Calculated properties

Formula; Space group; Theory; Remark; Enthalpy of mixing ΔH_mix with respect to pure Fd-3m germanium and Fd-3m tin [meV atom⁻¹]
Sn5Ge3; P-43m; GGA-PBEsol; doubtful: it includes the strain energy of another functional's geometry; 38.62